Computed values

Calculations on Bi2Se2S (space group Pnma) with GGA-PBEsol yield a theoretical density of 7.562 g/cm^3, an average nearest-neighbor distance of 2.751 Å, a unit cell dimension a of 11.66 Å, a b-axis lattice constant of 4.058 Å, a c-axis length of 11.28 Å and an average bond length from Se to its 3 closest atoms of 2.930 Å.

With GGA-PBE, we obtain for Al3InSb4 (space group P-43m) a theoretical density of 4.493 g/cm^3, an average nearest-neighbor distance of 2.722 Å, a unit cell dimension a of 6.319 Å, an average bond length from In to its 4 closest atoms of 2.831 Å and an average bond length from Al to its 4 closest atoms of 2.706 Å.

Calculations on Hf2Ga (space group I4/mcm) with r2SCAN meta-GGA yield a theoretical density of 12.12 g/cm^3, an average nearest-neighbor distance of 2.773 Å, a unit cell dimension a of 6.676 Å, a c-axis length of 5.245 Å and an average bond length from Hf to its 5 closest atoms of 2.860 Å. Experimentally, Hf2Ga (I4/mcm) has a = 6.686, c = 5.295 Å (Al2Cu type).

Calculations on Pb3GeSi8 (space group Cm) with GGA-PBEsol yield a theoretical density of 5.216 g/cm^3, an average nearest-neighbor distance of 2.435 Å, a unit cell dimension a of 15.16 Å, a b-axis lattice constant of 4.070 Å, a c-axis length of 9.855 Å and a lattice angle β of the conventional cell of 105.9 °.

Calculations on Mo3WO12 (space group P1) with GGA-PBEsol yield a theoretical density of 5.157 g/cm^3, a unit cell dimension a of 5.211 Å, a b-axis lattice constant of 5.290 Å, a c-axis length of 7.753 Å, an average bond length from W to its 6 closest atoms of 1.930 Å and an average bond length from Mo to its 6 closest atoms of 1.931 Å.

Calculations on CdHg3Te4 (space group P-43m) with GGA-PBE yield a theoretical density of 6.920 g/cm^3, an average nearest-neighbor distance of 2.875 Å, a unit cell dimension a of 6.648 Å, an average bond length from Hg to its 4 closest atoms of 2.881 Å and an average bond length from Cd to its 4 closest atoms of 2.872 Å.

Calculations on Si2SnGe (space group P-4m2) with r2SCAN meta-GGA yield a theoretical density of 4.253 g/cm^3, an average nearest-neighbor distance of 2.474 Å, an average bond length from Sn to its 4 closest atoms of 2.567 Å and an average bond length from Ge to its 4 closest atoms of 2.443 Å.

Calculations on Cs3CuAu2Zr3N6 (space group C222) with GGA-PBEsol yield a theoretical density of 6.524 g/cm^3, an average nearest-neighbor distance of 2.320 Å, a unit cell dimension a of 5.496 Å, a b-axis lattice constant of 16.46 Å, a c-axis length of 6.830 Å and an average bond length from Cu to its 4 closest atoms of 2.058 Å.

With GGA-PBEsol, we obtain for Co3NiHfZrSi4 (space group P2) a theoretical density of 7.816 g/cm^3, an average nearest-neighbor distance of 2.345 Å, a unit cell dimension a of 5.232 Å, a b-axis lattice constant of 5.233 Å, a c-axis length of 5.459 Å and a lattice angle β of the conventional cell of 118.6 °.

Calculations on TaIn (space group Pm-3m) with GGA-PBE yield a theoretical density of 12.47 g/cm^3, an average nearest-neighbor distance of 2.947 Å, an average bond length from Ta to its 8 closest atoms of 2.947 Å and an average bond length from In to its 8 closest atoms of 2.947 Å.

With DFT-LDA, we obtain for Sb3As (space group R3m) a theoretical density of 6.779 g/cm^3, an average nearest-neighbor distance of 2.823 Å, a unit cell dimension a of 4.178 Å, a c-axis length of 21.39 Å, an average bond length from Sb to its 6 closest atoms of 3.035 Å and an average bond length from As to its 6 closest atoms of 2.944 Å.

With GGA-PBE, we obtain for Cs2Au2I5Br (space group Fmm2) a theoretical density of 5.222 g/cm^3, an average nearest-neighbor distance of 2.955 Å, a unit cell dimension a of 11.86 Å, a b-axis lattice constant of 12.48 Å, a c-axis length of 11.81 Å and an average nearest-neighbor distance for bromine atoms of 2.540 Å.